Within r2SCAN+rVV10, the Ni_i defect in orthorhombic GeSe is found to have a nearest-neighbour distance dNN of Ni (neighbour: Ge), charge +1 of 2.27 angstrom and a nearest-neighbour distance dNN of Ni (neighbour: Ge), charge 0 of 2.27 angstrom.